| Formula | Space group | Case | Theory | Remark | Formation enthalpy [eV atom⁻¹] | expt. |
|---|---|---|---|---|---|---|
| Tl6NI3 | Fm-3m | - | optB88-vdW | doubtful: it includes the strain energy of another functional's geometry | -0.1 | - |
| hexagonal WC | P-6m2 | - | GGA-PBEsol | - | -0.2 | formation enthalpy = -38 kJ/mol (298 K) |
| Zr5Te4 | I4/m | - | r²SCAN | - | -1.0 | - |
| Al8P5As2Sb | R3m | - | GGA-PBEsol | - | -0.5 | - |
| NbVN2 | P-6 | - | PET-OMat-S (machine-learned potential) | - | -1.1 | - |
| ordered In0.25Ga0.75Se | P3m1 | - | PBE+D3(BJ) | - | -0.5 | - |
| TaRuCo2 | P4/mmm | - | PET-OMat-S (machine-learned potential) | - | -0.2 | - |
| WPt | R-3m | - | SevenNet-l3i5 (machine-learned potential) | - | -0.1 | - |
| CdSnO2 | I4mm | - | SevenNet-0+D3(BJ) (machine-learned potential) | - | -1.2 | - |
| GeSiCSn | P3m1 | - | r²SCAN | doubtful: it includes the strain energy of another functional's geometry | 0.5 | - |
| ZrGeO4 | P-4m2 | - | rev-vdW-DF2 | - | -2.5 | - |
| ZrN | P63/mmc | - | rev-vdW-DF2 | - | -1.9 | ZrN (Fm-3m): formation enthalpy = -1.89 eV/atom (298 K) |
| CaSc2SnO6 | R-3 | - | GGA-PBE | - | -2.8 | - |
| CuFeCl4 | Cmmm | - | GGA-PBEsol | - | -0.7 | - |
| TiSnTe | P3m1 | - | GGA-PBEsol | - | -0.3 | - |
| RuPd2NiSi2 | P3m1 | - | PET-OMat-S (machine-learned potential) | - | -0.4 | - |
| ordered Zr0.25Hf0.75Si | Pmm2 | - | PET-OMat-S (machine-learned potential) | doubtful: it relaxed to a cell whose proportions differ from the given one's by over 8% | -0.5 | - |
| cubic perovskite BaZrO3 | - | starting from the Pm-3m structure | SevenNet-0 (machine-learned potential) | - | -3.3 | formation enthalpy = -1779.5 kJ/mol (298 K) |
| MoSnPt2S8 | C2/m | - | GGA-PBEsol | doubtful: it includes the strain energy of another functional's geometry | -0.4 | - |
| InGaSeTe | P3m1 | - | PBE+D3(BJ) | - | -0.4 | - |
| SbGaSe2Te | P3m1 | - | r²SCAN | doubtful: it includes the strain energy of another functional's geometry | -0.3 | - |
| KPb2PCl2 | P-6m2 | - | GGA-PBEsol | - | -0.9 | - |
| PtAuSi2 | P21/m | - | GGA-PBEsol | doubtful: it includes the strain energy of another functional's geometry | -0.3 | - |
| CaFe4Sb12 | Im-3 | - | SevenNet-0 (machine-learned potential) | - | -0.2 | - |